Simulation summary

| compound | space group | case | method | result |
|---|---|---|---|---|
| CsPt2S3 | R-3m | - | r2SCAN+rVV10 | calculated band gap 1.43 eV |
| D019 Ti3In | P63/mmc | (10-10) surface | r²SCAN | work function φ 4.22 eV |
| Sr2BN2Cl | Pnma | - | diffusion Monte Carlo on cohesion (with LDA's fixed nodes, against r2SCAN) | ΔE_coh (DMC − DFT) -0.01 eV per atom |
| Li5Cu6(P2O7)4 | P-1 | - | r2SCAN+U | G 44 GPa; Young's modulus (Y) 112 GPa |
| LaCd3As3 | P6_3/mmc | - | r2SCAN+rVV10 | E_form -0.67 eV per atom |
| Ba3Bi2O6 | I4/mmm | - | AMSET (on r2SCAN's bands) | electron mobility (μ_e) of the cell's absorber 15.8 cm²/(V s); hole drift mobility in the PV cell 78.0 cm²/(V s) |
| MnRh4Ge2 | R-3m | - | r²SCAN | calculated band gap 0.00 eV |
| Sc3Cu2Ga(01-11) slab | P-3m1 | - | r²SCAN | work function φ 3.11 eV |
| KAu4Sn6 | Fddd | - | r²SCAN | net spin moment 0.00 μB/atom |
| cubic antiperovskite Ni3CuN | - | - | r²SCAN | E_form -0.02 eV per atom |
| AlSI | Pca2_1 | - | HSE | calculated E_g (direct) 4.21 eV |
| PuCo2B2 | I4/mmm | - | r²SCAN | net spin moment 1.02 μB/atom |